First-principles data

HSE06-D3(BJ)//r2SCAN+rVV10 with a CCSD(T) cluster correction gives the etch step (*O)SiF3 + HCl(g) + H2O(g) → *OH + H2O(g) + SiClF3(g) (HCl breaking the last Si-O back bond, with H2O as the proton's relay; once the site has reacted with 2 HF) on α-cristobalite SiO$_2$(101) surface with 4.9 single silanols/nm² (1.63 nm² supercell) (remark: not checked against measurements; a proton is already shared or passed in the adsorbed state) an E$_{coads}$ (both molecules before reaction, negative when bound) of -0.90 eV.